First-principles data

ωB97X-D3(BJ) gives gaseous RuI(CO)⁺ (triplet, cation of: carbonyliodoruthenium) a R_Ru–I of 2.440 Å, a R_Ru–C of 1.857 Å and a θ(C–Ru–I) of 91 deg. PBE0-D3(BJ) predicts that gaseous RuI4 has a Ru-L bond length (L bound through I) of 2.485 Å, a q$_{IAO}$ of the central Ru of 0.40 e and a Bader charge of the central Ru atom of 0.50 e.